Relaxed structures from a DFT study of an As dangling bond (backed by one Al, one Ga and one In) near the interface of Al2O3 on As-terminated In0.5Ga0.5As(001)

They can include metastable forms and reference structures, such as a clean host or a free molecule. Learned potentials proposed many of the starting structures, and made any amorphous part.

A reaction's end (Al58As56Ga24H6In24NO81, net moment 1 μB), relaxed in r2SCAN:
250
Lattice="11.849 0 0 0 11.7451 0 -0.5169 -0.4714 31.2563" pbc="T T T"
As 0.893 0.691 0.204
As 8.009 2.045 0.2
As 4.178 4.743 0.247
As 8.128 7.759 0.234
As 10.667 4.859 0.442
H 5.287 5.764 0.443
As 0.692 6.521 0.55
As 3.45 9.329 0.632
As 9.623 9.705 0.618
In 11.817 2.743 1.543
In 5.793 8.739 1.534
In 5.763 2.929 1.649
Ga 2.644 11.459 1.58
Ga 8.548 0.008 1.72
Ga 2.651 5.728 1.929
Ga 9.011 5.956 1.865
In 11.697 8.633 1.896
As 4.123 1.304 2.971
As 10.102 1.384 3.101
As 7.406 4.412 3.094
As 4.21 7.21 3.191
As 7.271 10.179 3.187
As 1.437 4.102 3.284
As 1.411 10.143 3.305
As 10.142 7.301 3.514
Ga 2.877 2.717 4.65
Ga 8.71 2.835 4.557
In 5.667 11.673 4.607
In 11.735 5.642 4.747
In 5.74 5.716 4.673
Ga 2.825 8.652 4.669
In 11.603 11.627 4.661
Ga 8.661 8.762 4.756
As 1.452 1.292 6.107
As 7.333 1.37 6.052
As 4.194 4.199 6.138
As 10.042 4.232 6.138
As 1.47 7.185 6.141
As 7.31 7.224 6.144
As 4.141 10.17 6.125
As 10.055 10.184 6.188
Ga 8.681 -0.078 7.565
In 5.787 2.779 7.629
In 11.701 2.776 7.558
Ga 2.82 5.701 7.56
Ga 8.699 5.752 7.583
In 5.734 8.707 7.599
In 11.686 8.656 7.591
Ga 2.778 11.594 7.616
As 10.084 1.33 9.022
As 1.437 4.267 9.018
As 4.162 7.176 9.021
As 7.34 10.19 9.036
As 4.161 1.318 9.086
As 7.357 4.291 9.083
As 10.069 7.203 9.066
As 1.422 10.124 9.084
In 11.65 -0.137 10.521
Ga 2.792 2.828 10.502
Ga 8.759 2.805 10.482
In 11.662 5.685 10.5
In 5.737 5.762 10.544
Ga 2.802 8.606 10.491
Ga 8.695 8.722 10.494
In 5.774 -0.131 10.565
As 1.376 1.405 11.941
As 1.42 7.139 11.947
As 4.191 10.054 11.941
As 7.408 1.383 11.979
As 10.11 4.196 12.003
As 4.147 4.279 12.017
As 7.339 7.256 11.977
As 10.036 10.176 12.001
Ga 2.776 -0.148 13.215
Ga 8.708 5.721 13.335
In -0.209 8.612 13.346
In 5.849 2.874 13.45
Ga 8.742 -0.034 13.509
Ga 2.733 5.7 13.488
In -0.172 2.774 13.595
In 5.787 8.691 13.551
As 4.236 1.211 14.629
As 1.367 10.207 14.633
As 10.114 7.059 14.795
As 7.406 4.39 14.947
As 4.065 7.207 14.923
As 7.438 10.236 14.967
As 1.435 4.209 15.107
As 10.112 1.337 15.182
Ga 2.936 2.497 16.216
Ga 8.93 8.637 16.228
Ga 2.747 8.906 16.174
In 5.654 -0.114 16.39
In 5.635 5.72 16.4
Ga 8.687 2.95 16.537
In -0.181 5.807 16.524
In -0.151 11.319 16.461
H 5.959 8.82 17.108
As 6.939 7.733 17.492
As 0.856 7.992 17.476
As 4.578 3.62 17.631
As 2.072 0.54 17.659
As 6.901 1.849 17.763
As 3.759 10.446 17.837
H 7.856 10.516 17.888
As 10.481 9.496 17.97
H 8.94 -0.064 18.145
As 9.993 4.602 18.23
N 8.639 10.772 18.482
H 1.39 7.649 18.852
Al 3.042 4.004 19.393
O 1.445 4.735 19.733
O 0.051 2.087 19.789
Al -0.138 3.888 19.843
O 6.857 5.87 19.832
Al 1.593 1.108 19.97
Al 8.614 5.698 20.022
Al 6.905 7.838 19.962
Al 7.4 1.808 20.163
O 6.801 9.598 20.164
O 2.795 2.462 20.347
Al 8.36 10.604 20.33
O 9.08 2.404 20.431
O 4.535 0.35 20.452
O 8.715 7.469 20.483
Al 10.51 1.332 20.581
O 3.821 5.165 20.555
O 9.947 -0.28 20.705
O 6.012 2.78 20.805
Al 5.695 10.87 20.752
O 7.212 0.181 20.867
Al 4.416 1.955 20.901
Al 5.465 5.726 20.89
Al 2.14 5.862 21.06
O 5.434 7.494 21.086
O 1.056 -0.005 21.174
O 2.644 7.549 21.412
O 11.186 3.918 21.578
O 8.711 4.922 21.626
O 0.402 6.438 21.589
Al 9.748 8.272 21.786
O 11.479 8.927 21.826
O 8.873 9.781 21.943
Al 4.16 8.329 22.02
Al 9.362 3.294 22.091
O 4.752 10.038 22.064
Al 0.61 10.471 22.241
Al 1.065 7.932 22.341
O 10.418 1.428 22.372
O 6.198 5.123 22.418
Al 6.158 3.325 22.529
O 1.952 4.788 22.535
O 4.258 2.715 22.555
Al 9.729 11.297 22.56
O 7.802 2.552 22.691
Al 0.134 5.086 22.658
Al 7.866 5.881 22.922
O 1.898 9.507 22.956
Al 2.69 3.344 23.103
O 9.288 7.084 23.059
O 11.279 11.018 23.505
Al 11.338 2.234 23.595
O 1.234 2.468 23.588
Al 4.813 11.007 23.601
O 5.895 0.802 23.682
O 4.081 7.747 23.724
O 10.085 3.425 23.806
O 8.546 -0.072 23.857
Al 7.539 1.374 23.974
O 1.258 7.428 24.055
O 3.554 0.551 24.172
O 7.028 7.112 24.197
O 6.021 3.204 24.335
O 8.185 4.943 24.44
O -0.309 5.313 24.368
O 6.186 10.073 24.365
Al 4.655 1.95 24.508
Al 2.571 8.667 24.514
Al 8.761 7.541 24.716
O 3.256 3.34 24.807
Al 5.368 7.231 24.805
O 3.784 9.999 24.826
O 9.089 9.177 24.941
Al 7.861 10.344 24.902
Al 9.9 4.73 25.106
Al -0.304 -0.304 25.208
O -0.306 1.521 25.219
Al 6.61 4.635 25.16
Al 0.855 6.261 25.307
Al 1.451 2.356 25.439
O 5.094 5.544 25.361
Al 2.989 -0.317 25.67
O 7.994 1.675 25.713
O 1.235 10.754 25.748
Al 3.614 4.672 25.949
O 9.647 6.564 25.925
O 2.457 5.928 25.976
Al 5.4 9.904 25.989
O 4.997 1.911 26.308
O 5.347 8.143 26.335
O 2.234 8.487 26.285
O 10.223 -0.086 26.393
O 2.451 1.246 26.379
O 0.965 3.644 26.428
Al 9.712 1.717 26.451
O 9.846 3.582 26.484
O 7.147 10.329 26.56
Al 6.649 2.277 26.728
O 6.8 4.054 26.783
O 0.306 6.764 26.913
O 4.393 11.073 26.895
O 11.137 9.189 27.249
Al 10.53 7.498 27.251
Al 1.099 9.56 27.27
O 3.561 3.84 27.536
Al 2.134 7.025 27.489
Al 3.555 2.008 27.595
Al 10.638 10.791 27.9
Al 1.095 3.617 28.14
Al 5.202 7.614 28.053
O 8.499 8.356 28.184
Al 7.761 9.953 28.177
O 9.477 1.867 28.265
Al 9.7 3.673 28.295
O 3.823 6.517 28.252
O 0.49 11.119 28.284
O 6.982 1.954 28.393
Al 6.758 4.816 28.372
O 6.582 6.56 28.432
O 1.769 8.471 28.63
O 1.907 2.104 28.71
O 9.107 11.023 28.724
Al 4.79 11.162 28.657
O 11.339 4.053 28.809
O 8.463 4.876 28.792
O 1.676 5.265 28.791
O 4.699 9.134 28.819
O 4.524 1.286 28.929
O 10.352 6.702 28.853
Al 3.61 4.893 29.039
O 6.602 11.078 28.992
Al 8.089 0.739 29.139
Al 8.454 6.813 29.09
O 2.993 11.031 29.208
Al 1.555 0.413 29.343
O 5.476 4.042 29.277
Al -0.098 5.696 29.429
Al 3.044 9.272 29.581
Al 5.767 2.296 29.677
H 9.548 9.432 30.451

A reaction's end (Al58As56Ga24H6In24NO81, net moment 1 μB), relaxed in r2SCAN:
250
Lattice="11.849 0 0 0 11.7451 0 -0.5169 -0.4714 31.2563" pbc="T T T"
As 0.913 0.714 0.214
As 4.113 4.692 0.2
As 8.103 7.713 0.247
As 7.966 2.062 0.269
As 10.618 4.79 0.392
H 5.229 5.702 0.425
As 0.641 6.467 0.513
As 3.455 9.328 0.631
As 9.589 9.674 0.637
In 5.779 8.693 1.549
In 11.781 2.723 1.562
Ga 2.629 11.441 1.598
Ga 8.525 -0.022 1.735
In 5.703 2.902 1.664
Ga 8.976 5.899 1.841
Ga 2.601 5.688 1.901
In 11.668 8.581 1.886
As 4.086 1.273 2.996
As 10.074 1.352 3.108
As 7.361 4.381 3.094
As 4.169 7.161 3.168
As 7.244 10.145 3.193
As 1.4 4.081 3.287
As 1.377 10.102 3.293
As 10.107 7.244 3.498
Ga 8.669 2.797 4.552
In 5.635 11.628 4.618
Ga 2.829 2.687 4.66
In 5.695 5.683 4.674
Ga 2.792 8.607 4.656
Ga 8.627 8.713 4.749
In 11.573 11.585 4.66
In 11.694 5.605 4.759
As 1.406 1.257 6.11
As 7.298 1.33 6.05
As 4.149 4.167 6.142
As 9.999 4.184 6.133
As 1.434 7.15 6.137
As 7.264 7.19 6.142
As 4.107 10.118 6.12
As 10.017 10.141 6.179
In 5.743 2.733 7.623
In 11.652 2.737 7.568
Ga 2.77 5.665 7.568
Ga 8.653 5.705 7.566
In 11.644 8.615 7.585
In 5.695 8.667 7.617
Ga 2.742 11.547 7.599
Ga 8.642 11.623 7.562
As 10.032 1.29 9.03
As 1.383 4.232 9.029
As 4.106 7.139 9.033
As 10.022 7.148 9.04
As 7.313 10.149 9.047
As 4.117 1.266 9.07
As 7.304 4.255 9.07
As 1.382 10.087 9.068
Ga 2.749 2.771 10.484
Ga 8.696 2.775 10.477
In 5.667 5.695 10.542
In 11.603 5.66 10.504
Ga 2.738 8.574 10.498
Ga 8.676 8.66 10.488
In 11.611 11.56 10.507
In 5.738 11.581 10.559
As 1.334 1.353 11.932
As 7.277 7.201 11.949
As 4.149 10.02 11.93
As 7.346 1.366 11.981
As 4.085 4.2 12.019
As 10.05 4.164 12.003
As 1.345 7.119 11.967
As 10.049 10.087 11.991
Ga 2.747 -0.186 13.216
Ga 8.619 5.673 13.325
Ga 8.759 -0.075 13.404
In 5.787 2.828 13.498
Ga 2.647 5.627 13.451
In -0.205 8.605 13.458
In 5.704 8.6 13.526
In -0.192 2.762 13.569
As 4.072 1.253 14.686
As 1.438 10.194 14.746
As 9.963 7.061 14.804
As 7.356 10.241 14.82
As 3.983 7.085 14.895
As 7.293 4.413 14.985
As 10.087 1.283 15.087
As 1.363 4.215 15.128
Ga 8.768 8.698 16.192
Ga 2.848 8.825 16.233
In 5.455 -0.244 16.265
Ga 2.785 2.505 16.377
Ga 8.702 2.983 16.446
In 5.538 5.727 16.504
In 11.497 5.748 16.477
In -0.037 11.479 16.51
H 8.786 0.022 16.643
As 0.745 7.954 17.449
As 6.596 7.963 17.509
N 8.361 -0.011 17.572
H 7.863 10.847 17.64
As 7.011 1.553 17.724
As 4.596 3.529 17.7
As 2.123 0.57 17.759
As 10.633 9.422 17.806
As 4.663 9.567 17.853
H 9.092 0.001 18.31
As 10 4.561 18.319
H 1.05 7.681 18.91
Al 3.061 3.967 19.435
O 9.654 -0.21 19.83
O 1.458 4.694 19.752
Al -0.137 3.811 19.884
O 6.928 5.938 19.85
Al 6.952 7.879 19.914
O 0.015 2.014 19.962
Al 8.692 5.768 20.012
Al 1.583 1.089 20.05
Al 7.446 1.808 20.2
O 6.981 9.664 20.187
O 4.535 0.37 20.342
O 8.794 7.549 20.434
O 9.129 2.365 20.539
Al 10.442 1.119 20.559
O 2.778 2.502 20.567
O 3.862 5.189 20.551
Al 8.358 10.707 20.607
Al 5.652 10.853 20.637
O 6.073 2.831 20.741
Al 4.486 1.971 20.822
Al 5.511 5.786 20.88
O 7.149 0.217 20.953
Al 2.166 5.868 21.035
O 5.481 7.557 21.085
O 1.139 -0.073 21.27
O 2.666 7.548 21.404
O 11.179 3.881 21.627
O 8.769 5.007 21.644
O 0.413 6.424 21.596
Al 9.88 8.278 21.69
O -0.275 8.934 21.845
O 9.159 9.903 21.94
Al 9.346 3.365 22.043
Al 4.17 8.351 22.017
O 4.775 10.065 22.031
O 10.524 0.81 22.325
O 6.252 5.173 22.422
Al 1.114 7.892 22.378
Al 0.682 10.447 22.372
O 4.393 2.699 22.527
Al 6.178 3.375 22.487
O 2.015 4.817 22.517
Al 0.205 5.039 22.645
O 7.801 2.6 22.664
Al 2.737 3.284 22.869
Al 7.938 5.946 22.95
O 9.324 7.202 23.018
O 1.972 9.439 23.021
Al 9.765 10.875 23.282
Al 11.426 1.921 23.378
O 1.263 2.478 23.362
Al 4.818 11.011 23.595
O 5.909 0.788 23.744
O 10.101 3.06 23.714
O 4.127 7.749 23.721
O 11.448 10.763 23.834
O 8.488 0.061 24.029
Al 7.49 1.521 24.033
O 3.556 0.548 24.139
O 1.256 7.344 24.082
O 7.114 7.131 24.222
O 6.117 3.186 24.329
O -0.382 5.215 24.334
O 8.313 4.904 24.419
O 6.162 10.055 24.39
Al 4.659 1.965 24.471
Al 8.834 7.759 24.646
Al 2.606 8.605 24.565
O 9.09 9.485 24.571
O 3.253 3.341 24.67
Al 5.421 7.222 24.79
Al 9.968 4.359 24.941
O 3.793 9.999 24.857
O -0.027 1.434 25.046
Al 7.738 10.49 24.994
Al 6.692 4.641 25.145
Al 1.529 2.411 25.265
O 5.144 5.519 25.289
Al 0.835 6.143 25.324
Al -0.11 -0.259 25.422
Al 3.044 -0.273 25.691
O 7.911 1.692 25.828
Al 3.633 4.66 25.852
O 2.487 5.926 25.944
O 1.381 10.761 25.936
O 9.595 6.979 25.966
Al 5.343 9.877 26.01
O 2.48 1.323 26.31
O 4.964 1.983 26.287
O 0.987 3.704 26.279
O 5.349 8.12 26.322
O 2.259 8.458 26.322
O 10.326 0.056 26.492
O 9.87 3.492 26.477
Al 9.549 1.697 26.618
O 7.129 10.28 26.621
Al 6.575 2.336 26.809
O 6.825 4.099 26.784
O 0.313 6.747 26.907
O 4.434 11.133 26.896
Al 10.598 7.573 27.262
O 11.163 9.272 27.269
Al 1.158 9.573 27.345
O 3.536 3.879 27.477
Al 2.159 7.001 27.49
Al 3.519 2.058 27.57
Al 1.119 3.68 28.012
Al 10.645 10.842 28.006
Al 5.224 7.638 28.055
O 3.854 6.543 28.249
Al 9.711 3.722 28.344
Al 7.715 10.027 28.283
O 9.401 1.945 28.389
Al 6.772 4.866 28.373
O 6.608 6.602 28.416
O 8.44 8.472 28.362
O 0.491 11.153 28.363
O 6.92 2.035 28.471
O 1.875 2.152 28.643
O 11.373 4.121 28.712
O 1.696 5.329 28.707
O 1.788 8.465 28.663
O 9.071 11.125 28.74
Al 4.771 11.234 28.666
O 8.481 4.935 28.77
O 10.365 6.773 28.848
O 4.719 9.175 28.789
O 4.478 1.354 28.922
Al 3.638 4.915 29.002
O 6.565 11.177 29.034
Al 8.459 6.871 29.106
Al 8.023 0.814 29.242
O 5.443 4.12 29.243
O 2.994 11.054 29.198
Al 1.567 0.472 29.365
Al -0.067 5.752 29.371
Al 3.074 9.289 29.594
Al 5.682 2.377 29.744
H 9.52 9.403 30.471

A reaction's end (Al58As56Ga24H6In24NO81, net moment 1 μB), relaxed in r2SCAN:
250
Lattice="11.849 0 0 0 11.7451 0 -0.5169 -0.4714 31.2563" pbc="T T T"
As 0.889 0.683 0.214
As 8.004 2.044 0.171
As 4.166 4.71 0.226
As 8.152 7.711 0.247
As 10.638 4.83 0.426
H 5.251 5.754 0.439
As 0.656 6.5 0.493
As 9.607 9.69 0.611
As 3.929 9.863 0.656
In 11.793 2.741 1.552
In 5.78 2.94 1.624
Ga 8.548 0.008 1.7
In 5.967 8.628 1.673
Ga 2.596 11.638 1.73
Ga 2.596 5.674 1.869
Ga 9.026 5.927 1.893
In 11.67 8.599 1.877
As 4.155 1.369 3.047
As 10.084 1.38 3.101
As 7.397 4.408 3.102
As 4.124 7.222 3.117
As 1.414 4.098 3.295
As 1.406 10.108 3.279
As 7.325 10.206 3.251
As 10.145 7.293 3.534
Ga 8.697 2.822 4.583
In 5.717 5.744 4.64
Ga 2.864 2.755 4.699
Ga 2.811 8.656 4.695
In 11.596 11.621 4.653
In 5.662 11.659 4.655
In 11.724 5.634 4.779
Ga 8.686 8.763 4.807
As 1.438 1.286 6.108
As 7.329 1.359 6.082
As 4.187 4.242 6.148
As 7.284 7.227 6.142
As 4.136 10.146 6.147
As 10.028 4.215 6.154
As 1.462 7.178 6.16
As 10.077 10.184 6.218
Ga 8.676 -0.099 7.607
In 5.767 2.781 7.644
In 11.682 2.755 7.593
Ga 2.8 5.701 7.609
Ga 8.663 5.733 7.592
In 11.68 8.643 7.638
Ga 2.757 11.578 7.627
In 5.722 8.684 7.653
As 4.14 1.298 9.078
As 10.064 1.316 9.057
As 1.413 4.25 9.051
As 7.328 4.287 9.098
As 4.136 7.163 9.067
As 10.035 7.178 9.067
As 1.414 10.119 9.104
As 7.339 10.163 9.079
Ga 2.769 2.779 10.529
Ga 8.72 2.795 10.511
In 11.614 5.672 10.533
Ga 2.769 8.598 10.541
In 11.637 -0.155 10.556
In 5.747 -0.147 10.59
In 5.693 5.721 10.594
Ga 8.681 8.668 10.559
As 1.36 1.369 11.987
As 7.363 1.381 11.995
As 4.122 4.201 12.044
As 10.074 4.17 12.031
As 1.361 7.136 11.973
As 7.303 7.189 12.029
As 4.179 10.03 11.969
As 10.057 10.127 12.026
Ga 2.766 -0.194 13.274
Ga 8.643 5.625 13.42
Ga 8.736 -0.059 13.467
Ga 2.658 5.628 13.46
In -0.195 8.617 13.477
In -0.2 2.761 13.631
In 5.813 2.821 13.556
In 5.743 8.631 13.602
As 4.11 1.24 14.724
As 9.974 7.085 14.823
As 1.403 10.213 14.778
As 3.998 7.074 14.884
As 7.387 10.27 14.911
As 10.084 1.268 15.135
As 1.37 4.237 15.132
As 7.36 4.311 15.102
Ga 2.845 8.829 16.209
Ga 8.757 8.681 16.253
In 5.491 -0.223 16.356
Ga 2.786 2.509 16.384
In 5.538 5.693 16.513
In 11.496 5.764 16.493
In -0.1 -0.245 16.607
Ga 8.674 2.745 16.627
As 6.583 7.919 17.513
As 0.738 7.963 17.488
As 2.128 0.545 17.714
As 4.59 3.533 17.685
As 4.627 9.521 17.813
H 7.733 10.588 17.828
As 10.604 9.408 17.859
H 9.085 -0.255 17.959
As 7.098 1.271 17.981
H 10.217 1.113 18.184
As 9.988 4.522 18.264
N 8.182 11.306 18.396
H 1.057 7.684 18.942
Al 3.069 3.986 19.43
O 1.481 4.761 19.739
Al 10.323 1.34 19.768
O 6.879 5.871 19.824
O 0.068 2.133 19.882
Al -0.091 3.897 19.897
Al 6.932 7.84 19.945
Al 1.554 1.124 19.983
Al 8.631 5.675 20.03
O 6.887 9.611 20.179
Al 8.366 10.683 20.307
O 4.577 0.323 20.402
Al 7.383 1.831 20.443
O 2.776 2.477 20.439
O 9.039 2.464 20.354
O 8.742 7.458 20.467
O 9.914 -0.164 20.569
O 3.843 5.168 20.587
O 5.942 2.826 20.792
Al 5.712 10.838 20.758
Al 4.397 1.912 20.887
Al 5.49 5.735 20.882
O 7.2 0.163 21.019
Al 2.168 5.855 21.091
O 5.472 7.501 21.103
O 1.202 -0.066 21.171
O 2.663 7.547 21.43
O 11.207 3.944 21.606
O 8.736 4.879 21.624
O 0.435 6.435 21.618
Al 9.772 8.308 21.758
O -0.329 8.924 21.823
O 8.974 9.853 21.88
Al 9.439 3.195 22.037
Al 4.181 8.315 22.025
O 4.759 10.025 22.066
Al 0.656 10.473 22.234
Al 9.775 -0.296 22.446
O 10.275 1.464 22.397
O 6.213 5.133 22.422
Al 1.084 7.929 22.366
Al 6.116 3.346 22.523
O 7.745 2.495 22.561
O 4.271 2.651 22.584
O 1.967 4.765 22.558
Al 0.149 5.084 22.681
Al 7.908 5.854 22.895
O 9.284 7.109 23.037
O 1.909 9.491 23.001
Al 2.67 3.276 23.059
O 11.313 11.078 23.454
Al 11.307 2.189 23.554
O 1.215 2.416 23.582
Al 4.825 10.985 23.602
O 5.907 0.771 23.72
O 4.09 7.74 23.736
O 8.561 -0.104 23.823
O 10.087 3.426 23.803
Al 7.567 1.341 23.912
O 1.272 7.413 24.091
O 3.557 0.524 24.169
O 7.038 7.082 24.223
O 6.04 3.202 24.326
O 8.203 4.935 24.427
O -0.296 5.308 24.388
O 6.194 10.026 24.355
Al 4.658 1.933 24.477
Al 2.585 8.651 24.531
Al 8.764 7.532 24.703
O 3.237 3.315 24.785
Al 5.382 7.229 24.809
O 3.796 9.982 24.846
Al 7.877 10.338 24.87
O 9.089 9.156 24.988
Al 6.619 4.654 25.129
Al 9.91 4.709 25.078
Al -0.311 -0.312 25.169
O -0.343 1.528 25.231
Al 0.872 6.231 25.326
Al 1.438 2.35 25.419
O 5.09 5.537 25.356
Al 2.982 -0.331 25.659
O 8.029 1.686 25.656
O 1.22 10.739 25.756
Al 3.616 4.645 25.914
O 9.659 6.557 25.916
O 2.476 5.918 25.997
Al 5.41 9.903 25.982
O 5.001 1.902 26.287
O 5.36 8.14 26.348
O 2.245 8.48 26.325
O 10.225 -0.115 26.372
O 2.438 1.234 26.37
Al 9.756 1.716 26.387
O 0.975 3.638 26.425
O 9.86 3.585 26.472
O 7.146 10.366 26.543
Al 6.669 2.275 26.654
O 6.808 4.053 26.753
O 4.385 11.058 26.905
O 0.324 6.727 26.952
Al 10.547 7.475 27.217
O 11.141 9.162 27.259
Al 1.094 9.551 27.276
O 3.571 3.823 27.515
Al 2.158 7.005 27.499
Al 3.569 1.993 27.554
Al 10.628 10.774 27.872
Al 5.219 7.597 28.05
Al 1.098 3.598 28.134
O 9.495 1.857 28.231
O 8.431 8.37 28.22
Al 7.74 9.972 28.161
O 6.988 1.946 28.335
Al 9.706 3.665 28.261
Al 6.764 4.785 28.347
O 3.836 6.509 28.279
O 0.478 11.096 28.303
O 6.585 6.528 28.433
O 1.901 2.089 28.709
O 1.761 8.438 28.677
O 9.106 11.022 28.714
Al 4.79 11.164 28.651
O 11.34 4.057 28.797
O 8.465 4.856 28.782
O 1.694 5.245 28.785
O 10.326 6.705 28.826
O 4.696 9.103 28.84
O 4.515 1.276 28.914
Al 3.627 4.864 29.014
O 6.588 11.08 28.993
Al 8.124 0.764 29.083
Al 8.432 6.799 29.05
O 2.984 11.012 29.217
Al 1.549 0.406 29.331
O 5.48 4.021 29.265
Al -0.086 5.716 29.343
Al 5.782 2.271 29.624
Al 3.048 9.255 29.554
H 9.505 9.406 30.435
